Calculated properties

| crystal | space group | functional | result |
|---|---|---|---|
| KNaNiF4 | Fmm2 | DFT-r2SCAN | atomic volume 13.8 Å³/atom |
| Hf2ZrSiO8 | I-4m2 | TPSS | calculated minimum vertical band gap 4.406 eV |